DFT results

Q: What does DFT (r2SCAN) give for the recoil ejection of F from the surface of H-terminated Si(111) (one H per surface Si) after addition of 3.5 HF per nm² (F recoil perpendicular to and away from the surface, site 0.28 Å below the outermost atom, 1 F–Si surface bond, cell area 1.15 nm², 0 K)?
A: The initial length of the F–Si bond to the surface is 1.59 Å and the initial Bader charge of the F recoil atom is -0.84 e.